Simulation summary

According to HSE06 ΔSCF on r2SCAN+rVV10 geometries, a C atom (bonded to 2 H, N and C; one of 4 alike) of intact adsorbed Hf(NEtMe)4 on non-crystalline SiO2 carrying 4.1 fluorine atoms per nm² of surface (at a coverage of 0.69/nm²) (remark: its lab check passed, but had no case like this; one small patch, and a learned potential made the glass; the surface is metastable, as it has a lower form) has a binding energy E_b of the carbon 1s level with respect to the vacuum level of the surface without adsorbates (calibrated to one measured line) of 291.35 eV. At the HSE06 ΔSCF on r2SCAN+rVV10 geometries level, a C atom (in C4H12NSi; bonded to 2 H, N and C; C-N 1.48 Å, C-C 1.52 Å) of the adsorbed product of the step O-H* + SiH2(NEt2)2 → O-SiH2(NEt2)* + HNEt2 on hydroxylated monoclinic HfO2(-111), with 2.3 terminal OH, 2.3 bridging OH and 2.3 H2O per nm² (coverage 0.76 per nm²) (remark: its lab check passed, but had no case like this; the product may have lower forms) shows a binding energy E_b of the carbon 1s level with respect to the vacuum level of the surface without adsorbates (calibrated to one measured line) of 290.80 eV.